First-principles data

We ran BEEF-vdW on rev-vdW-DF2 geometries on an ordered monolayer of the thiol C8H18S (R-SH → RS* + ½ H2, R = octyl) on unmodified nickel (111) (coverage 3.85 molecules nm⁻², 1 per surface cell) (remark: not checked against measurements; uncertain by about 0.2 μB) and found that its change in the ferromagnetic slab's spin moment on coating is -0.2 μB per molecule. We ran r²SCAN+rVV10 on rev-vdW-DF2 geometries on an ordered monolayer of the phosphonic acid C11H26NO3P (R-PO(OH)2 → RPO3H* + ½ H2, R = 11-aminoundecyl) on unmodified cobalt (0001) (coverage 3.81 molecules nm⁻², 1 per surface cell) (remark: not checked against measurements; uncertain by about 0.2 μB) and found that its change in the ferromagnetic slab's spin moment on coating is 0.4 μB per molecule.